DFT results

Formula & Symmetry & Case & Method & Remark & Result \\
\hline
TiRuSi & Pnma & Sb substituting for Si, 25% Sb & HISS & - & density of states within about 0.4 eV of the Fermi level 0.312 states/eV per atom \\
Pd5Ag3 & Fmmm & - & r²SCAN & - & density of states within about 0.4 eV of the Fermi level 0.781 states/eV per atom \\
monoclinic ZrTi2SnSe8 & P2, monoclinic & - & rev-vdW-DF2 & - & density of states within about 0.4 eV of the Fermi level 0.328 states/eV per atom; energy of mixing from ZrSn3Se8 and ZrTi3Se8 in the P2/m structure 27.22 meV/atom \\
LaMo11Ir4 & Immm & close pair & HSE12s & doubtful: the cell's symmetry or starting geometry may have kept it from a lower structure & density of states within about 0.4 eV of the Fermi level 0.930 states/eV per atom \\
trigonal TiPt2Se3Te3 & P3m1, trigonal & I_Te (site 1 of 3), 1 out of 12 & r2SCAN+D3(BJ) & - & density of states within about 0.4 eV of the Fermi level 0.388 states/eV per atom; spin polarisation near the Fermi level 32.01 %; net spin moment of the cell 1.499 μB \\
orthorhombic Pd2O3 & Cmmm, orthorhombic & neutral Pd_i, supercell of 30 atoms & r²SCAN & doubtful: the cells may differ in a second way, such as a distortion that only some of them made, so their differences needn't come from the stated change & density of states within about 0.4 eV of the Fermi level 0.352 states/eV per atom \\
monoclinic TaMoN2 & P2, monoclinic & - & r²SCAN & - & density of states within about 0.4 eV of the Fermi level 0.380 states/eV per atom; shear modulus (Hill average) 198.7 GPa; Young's modulus (Hill average) 503.4 GPa; Poisson's ratio (Hill average) 0.267; longitudinal speed of sound in a polycrystal 7.174 km/s; transverse speed of sound in a polycrystal 4.047 km/s \\
orthorhombic SnSi5 & Cmc21, orthorhombic & - & OFR2 & - & density of states within about 0.4 eV of the Fermi level 0.058 states/eV per atom \\
triclinic LaPdAl11 & P-1, triclinic & - & OFR2 & - & density of states within about 0.4 eV of the Fermi level 0.429 states/eV per atom \\
tetragonal BaPt2Ga2 & I4/mmm, tetragonal & K_Ba, 1 out of 5 & GGA-PBEsol & - & density of states within about 0.4 eV of the Fermi level 0.518 states/eV per atom \\
monoclinic La6NSe3S2 & C2/m, monoclinic & neutral v_La (site 1 of 2), supercell of 36 atoms & r2SCAN+SOC & - & density of states within about 0.4 eV of the Fermi level 0.412 states/eV per atom \\
tetragonal BaAg4As2 & P42/mnm, tetragonal & - & HSEsol & - & density of states within about 0.4 eV of the Fermi level 0.153 states/eV per atom \\
monoclinic Pt4S2Se3Te3 & Pm, monoclinic & - & rev-vdW-DF2 & - & density of states within about 0.4 eV of the Fermi level 0.295 states/eV per atom \\
cubic Sc2RuCo & Fm-3m, cubic & - & r²SCAN & - & density of states within about 0.4 eV of the Fermi level 0.605 states/eV per atom \\
rhombohedral InGa4AsSb4 & R3m, rhombohedral & neutral Ga_i, supercell of 30 atoms & GGA-PBEsol & - & density of states within about 0.4 eV of the Fermi level 0.161 states/eV per atom \\
Heusler Co2FeSi & - & In_Fe, 1 out of 8 & r²SCAN & - & density of states within about 0.4 eV of the Fermi level 0.219 states/eV per atom; net spin moment of the cell 42.99 μB; largest spin moment on one atom 3.113 μB \\
In3Al2P5 & C2/m & Zn substituting for Al, 1 in 6 & LDA & - & density of states within about 0.4 eV of the Fermi level 0.461 states/eV per atom \\
tetragonal HfTiMoCu & P4mm, tetragonal & neutral Mo_Hf, supercell of 32 atoms & optB88-vdW & - & density of states within about 0.4 eV of the Fermi level 0.912 states/eV per atom \\
monoclinic AgSn2InTe4 & P2/m, monoclinic & neutral v_Ag, supercell of 32 atoms & r²SCAN & - & density of states within about 0.4 eV of the Fermi level 0.371 states/eV per atom \\
cubic Nb2MoRu & Fm-3m, cubic & Fe_Mo, 1 out of 8 & r²SCAN & - & density of states within about 0.4 eV of the Fermi level 0.484 states/eV per atom; spin polarisation near the Fermi level 3.57 %; net spin moment of the cell 2.016 μB; largest spin moment on one atom 2.380 μB \\
tetragonal Sr8ZnBi5 & I-4, tetragonal & neutral Bi_i, supercell of 28 atoms & r²SCAN & doubtful: a label or description may not fit the structure that was computed & density of states within about 0.4 eV of the Fermi level 0.218 states/eV per atom \\
orthorhombic SnGeCSi5 & P222, orthorhombic & - & GGA-PBEsol & - & density of states within about 0.4 eV of the Fermi level 0.224 states/eV per atom; shear modulus (Hill average) 46.80 GPa; Young's modulus (Hill average) 120.3 GPa; highest zone-centre vibration of the computed cell 561.2 cm⁻¹; Poisson's ratio (Hill average) 0.286; Vickers hardness (empirical estimate) 7.067 GPa \\
hexagonal CaBSi & P-6m2, hexagonal & C_B, dopant: C, 8.33% & r²SCAN & - & density of states within about 0.4 eV of the Fermi level 0.285 states/eV per atom \\
orthorhombic Nb3AlC & Cmcm, orthorhombic & - & WC & - & density of states within about 0.4 eV of the Fermi level 0.468 states/eV per atom \\
rhombohedral AsP3 & R3m, rhombohedral & - & BEEF-vdW & - & density of states within about 0.4 eV of the Fermi level 0.158 states/eV per atom \\
FeCo14Ge & P4/mmm & neutral Co vacancy (site 3 of 5), 32-atom cell & GGA-PBEsol & - & density of states within about 0.4 eV of the Fermi level 1.223 states/eV per atom; spin polarisation near the Fermi level -52.98 %; net spin moment of the cell 45.23 μB; largest spin moment on one atom 2.473 μB \\
tetragonal Ir3Rh & P4/mmm, tetragonal & - & HSE06 & - & density of states within about 0.4 eV of the Fermi level 0.760 states/eV per atom \\
orthorhombic ordered Hf0.5Zr0.5N & Pmmn, orthorhombic & - & HSE06 & - & density of states within about 0.4 eV of the Fermi level 0.201 states/eV per atom \\
tetragonal SrAu2Ag2 & I4/mmm, tetragonal & - & rev-vdW-DF2 & - & density of states within about 0.4 eV of the Fermi level 0.340 states/eV per atom \\
orthorhombic Ru5CuAl6 & Immm, orthorhombic & - & HSE06 & - & density of states within about 0.4 eV of the Fermi level 0.291 states/eV per atom \\
Pb2CdSSe2 & I4mm & neutral Pb interstitial, 30-atom cell & GGA-PBEsol & - & density of states within about 0.4 eV of the Fermi level 0.198 states/eV per atom \\
cubic NbNi5 & F-43m, cubic & Mo_Nb, 1 out of 4 & HISS & - & density of states within about 0.4 eV of the Fermi level 0.441 states/eV per atom \\